HfZrO$_4$ (No. 7), complex of fluorine substituting for oxygen and lanthanum substituting for zirconium, polar orthorhombic phase, Hf and Zr in alternate (001) planes, charge +1, spin 1/2, on the O site with 2 Hf and 1 Zr at a mean 2.11 Å, about C1 symmetry, nucleus: Zr with 7 O at 2.02 to 2.29 Å, 2.12 Å from the atom with the most spin by r²SCAN on HSE06 geometries (remark: a lower, rearranged state exists; the isotropic part is numerically unsure by about 3 MHz; the isotropic part lacks core polarization; in a test radical the isotropic part was over 25% off the all-electron value) → isotropic hyperfine parameter a for zirconium-91 12.9 MHz
monoclinic ZrO2 (P21/c), Sc on Zr's site next to interstitial H, charge -1, spin 1/2, about C1 symmetry, nucleus: Zr with 7 O at 2.13 to 2.26 Å, with the most spin by r²SCAN on HSE06 geometries (remark: hardly checked against measurements for such a metal; this charge is never the stable one; much of the isotropic part may be the PAW potential's error; the isotropic part is numerically unsure by about 3 MHz; the orbital term is left out, and may be large; the isotropic part lacks core polarization; in a test radical the isotropic part was over 25% off the all-electron value) → isotropic hyperfine parameter a for zirconium-91 59.9 MHz